DFT results

When a neutral Ni-site vacancy (site 2 of 2) in LiNiF<sub>3</sub> [No. 148] (40 atoms per supercell, pure elements as reference) is calculated with r2SCAN, the formation energy is 5.02 eV.
When Ir<sub>8</sub>AgPtCu<sub>2</sub> [No. 44] is calculated with r2SCAN, the formation energy is 0.25 eV per atom.
When Pt<sub>2</sub>SeS<sub>2</sub>Te [No. 1] is calculated with HSE06+D3(BJ), the density of states within about 0.4 eV of the Fermi level is 0.142 states/eV per atom.
When a substitutional Y impurity at the Sc site (next to 1 Ga, 3 Ni, 4 Rh and 6 Sc) in Sc<sub>4</sub>Rh<sub>2</sub>NiGa [No. 166] (substitution level 1/16) is calculated with r2SCAN+SOC, the density of states within about 0.4 eV of the Fermi level is 0.562 states/eV per atom.
We ran HISS+SOC on Nb<sub>5</sub>Cu [No. 10] and found that its volume is 16.9 Å³ per atom.
We ran PET-OMat-S (machine-learned potential) on CrMnRuSb [No. 216] and found that its longitudinal speed of sound in a polycrystal is 4.752 km/s, its transverse speed of sound in a polycrystal is 2.586 km/s and its elastic Debye temperature is 349.8 K.
When Pd<sub>4</sub>Cu<sub>3</sub>Sn<sub>2</sub> [No. 12] is calculated with r2SCAN+rVV10 (remark: doubtful: it includes the strain energy of another functional's geometry), the formation energy is -0.35 eV per atom.
We ran HSE06 on a (10-10) slab of Ag<sub>2</sub>CrO<sub>2</sub> (~10 Å thick, outermost Ag replaced by Cu) and found that its magnetic moment is 0.57 μB per atom.
We ran r2SCAN+rVV10 on a neutral Se-on-S antisite (site 1 of 5) in Mo3S5Se [P3m1] (36-atom cell, from the pure elements) and found that its formation energy is 0.46 eV.
When the Hf<sub>2</sub>ZnIn (110) surface [No. 123] (6.4 Å slab) is calculated with HISS, the calculated band gap is 0.00 eV.
When Ag16SiGe [C2/m] is calculated with r2SCAN, the formation energy is 0.08 eV per atom.
When a neutral As-on-P antisite defect in Ca<sub>3</sub>As<sub>2</sub>P [No. 189] (36 atoms per supercell, pure elements as reference) is calculated with r2SCAN, the formation energy is 0.03 eV.